Calculated properties

[HSE06] CaPtGa in P-6m2, No. 187, neutral B interstitial, 36-atom cell: density of states within about 0.4 eV of the Fermi energy = 0.442 states/eV per atom